First-principles data

Zr2Mg in #166
functional: r2SCAN + Boltzmann transport with electron-phonon scattering
remark: this method missed its lab check on Hall coefficients for a constant mean free path; so anisotropic that a polycrystal's value can lie far from the mean; the functionals disagree on the Hall coefficient's sign
normal Hall coefficient at 295 K (low field along a, negative for n-type conduction): -9.71 ×10⁻¹⁰ m³/C
RH (ordinary, B → 0, B ∥ c, T = 295 K, negative if electron-like): -8.29 ×10⁻¹⁰ m³/C
ordinary Hall coefficient R0 in the weak-field limit at 295 K, averaged over directions (negative for electron-like carriers): -9.24 ×10⁻¹⁰ m³/C
phonon-limited Hall mobility at 295 K from direction-averaged transport coefficients: 17 cm2/V·s

SrPt5 in P6/mmm, r2SCAN structure
functional: HSE06 + Boltzmann transport with a constant relaxation time
remark: the same calculation in r2SCAN missed its lab check on Hall coefficients for a constant mean free path; the mean Hall coefficient's sign depends on the scattering that is assumed
normal Hall coefficient at 295 K (low field along a, negative for n-type conduction): 0.123 ×10⁻¹⁰ m³/C
RH (ordinary, B → 0, B ∥ c, T = 295 K, negative if electron-like): 1.72 ×10⁻¹⁰ m³/C
ordinary Hall coefficient R0 in the weak-field limit at 295 K, averaged over directions (negative for electron-like carriers): 0.654 ×10⁻¹⁰ m³/C

CaCu5-type LaCu5 in P6/mmm, r2SCAN structure
functional: r2SCAN + spin-orbit coupling + Boltzmann transport with a constant mean free path
remark: the same calculation in r2SCAN missed its lab check; a component's sign depends on the scattering that is assumed; so anisotropic that a polycrystal's value can lie far from the mean
normal Hall coefficient at 295 K (low field along a, negative for n-type conduction): -0.725 ×10⁻¹⁰ m³/C
RH (ordinary, B → 0, B ∥ c, T = 295 K, negative if electron-like): -7.86 ×10⁻¹⁰ m³/C
ordinary Hall coefficient R0 in the weak-field limit at 295 K, averaged over directions (negative for electron-like carriers): -3.10 ×10⁻¹⁰ m³/C

Cd2Ba in #74, structure optimized with r2SCAN, axes chosen so that c > b > a
functional: PBEsol + Boltzmann transport with a constant mean free path
remark: the same calculation in r2SCAN missed its lab check; the mean Hall coefficient's sign depends on the scattering that is assumed
normal Hall coefficient at 295 K (low field along a, negative for n-type conduction): -2.74 ×10⁻¹⁰ m³/C
ordinary Hall effect (OHE) coefficient in a weak b-axis magnetic field at 295 K (negative for electrons): 6.10 ×10⁻¹⁰ m³/C
RH (ordinary, B → 0, B ∥ c, T = 295 K, negative if electron-like): -11.5 ×10⁻¹⁰ m³/C
ordinary Hall coefficient R0 in the weak-field limit at 295 K, averaged over directions (negative for electron-like carriers): -2.71 ×10⁻¹⁰ m³/C